CaAlO(BO3) in Ccc2, (130)-oriented surface, O-terminated, with O (out of 3 O), CaAl, AlO, O2B, 2 O (out of 3 O), O and CaB beneath, from the bulk band edges by hybrid DFT (HSE06) → E_vac − E_CBM 2.2 eV